α-cristobalite SiO2(101) with 4.9 single silanols per nm², band of the Si-O stretch of O bonded to Al and Si (mixed with the Al-O stretch of O bonded to Al and Si; one mode per cell) at the reacting site after the step O-SiMe3* + AlCl3 → O-AlCl2* + SiMe3Cl (earlier: SiMe3(NMe2) binds at O-H and loses NMe2 as HNMe2), 1.6 nm² cell | rev-vdW-DF2 (remark: such values missed their lab check in r2SCAN+rVV10; the product may have lower forms) | harmonic normal-mode frequency 1092 cm^-1